First-principles data

SevenNet-0 (machine-learned potential) run on PdNi₂Co₄Fe in #6 finished: bulk modulus B = 179 GPa